Simulation summary

BaSrSn2O4 (space group Pmm2) was studied in r²SCAN+D3(BJ), where its volume equals 22.2 Å^3/atom.

Within PBEsol, CoPt3Ni2 (space group C2/m) is found to have a volume of 12.9 Å^3/atom.

Within r²SCAN, SnGeSiO6 (space group P312) is found to have a volume of 9.6 Å^3/atom.

Sc2Zr2O7 (space group C2/m) was studied in PBEsol, where its volume equals 14.5 Å^3/atom.

Zn2SeS (space group R3m) was studied in r²SCAN, where its volume equals 21.1 Å^3/atom.

Within PBEsol, PbCdSn2Se4 (space group Cccm) is found to have a volume of 25.9 Å^3/atom.

MgCd3HgSeTe4 (space group Cm) was studied in HSE06, where its volume equals 33.7 Å^3/atom.

InGaTeS (space group Pm) was studied in rev-vdW-DF2, where its volume equals 28.7 Å^3/atom.

Within PET-OMat-S (machine-learned potential), Ca2La2Ir8As7P (space group I4mm) is found to have a volume of 19.2 Å^3/atom.

Within r²SCAN, Mo3W3Ir4Ni2 (space group Imm2) is found to have a volume of 14.4 Å^3/atom.

Cs2AgCoI5Cl (space group Cm) was studied in PBEsol, where its volume equals 36.1 Å^3/atom.

TaWN (space group P3m1) was studied in PET-OMAD-S (machine-learned potential), where its volume equals 12.6 Å^3/atom.

Cr3Rh5 (space group Amm2) was studied in SevenNet-l3i5 (machine-learned potential), where its volume equals 13.4 Å^3/atom.

Within HISS+SOC, Nb2WSi2 (space group P4/mbm) is found to have a volume of 15.0 Å^3/atom.

Within MACE-MPA-0 (machine-learned potential), Mg2In2La2PtLi (space group P1) is found to have a volume of 24.0 Å^3/atom.

Within r²SCAN+D3(BJ), Rh2Cu5 (space group C2/c) is found to have a volume of 12.0 Å^3/atom.

TaW5 (space group C2/m) was studied in PET-OMat-S (machine-learned potential), where its volume equals 16.5 Å^3/atom.

Within MACE-MPA-0 (machine-learned potential), Co2PtNiCu4 (space group P3m1) is found to have a volume of 12.3 Å^3/atom.

WGe2 (space group P6222) was studied in PET-OMAD-S (machine-learned potential), where its volume equals 14.9 Å^3/atom.

Within PBEsol, Ag5Cu4 (space group Fmm2) is found to have a volume of 14.4 Å^3/atom.

Nb4InB2P (space group P-6m2) was studied in PBEsol, where its volume equals 15.0 Å^3/atom.

Co2AlGa3 (space group Pn-3m) was studied in PBEsol, where its volume equals 14.5 Å^3/atom.

Within PBEsol, Ni2Cu2Al2In (space group Amm2) is found to have a volume of 13.0 Å^3/atom.

MnZnCr3AlSe8 (space group R3m) was studied in PBEsol, where its volume equals 20.6 Å^3/atom.

Y2Al (space group Pnma) was studied in PBEsol, where its volume equals 25.6 Å^3/atom.

Y4AlCl5 (space group C2/m) was studied in PET-MAD-S 1.6 (machine-learned potential), where its volume equals 27.5 Å^3/atom.

HfFe2Ge (space group Fm-3m) was studied in PBEsol, where its volume equals 12.9 Å^3/atom.

CoCu2Al2 (space group I4mm) was studied in MACE-MPA-0 (machine-learned potential), where its volume equals 12.3 Å^3/atom.

BaBi2 (space group I4_1/amd) was studied in r²SCAN, where its volume equals 36.6 Å^3/atom.

Within PBEsol, MgGa12 (space group Im-3) is found to have a volume of 17.9 Å^3/atom.

La2LuScO6 (space group P3m1) was studied in PBEsol, where its volume equals 13.9 Å^3/atom.

ScTiSnN (space group P63mc) was studied in MACE-MPA-0 (machine-learned potential), where its volume equals 15.7 Å^3/atom.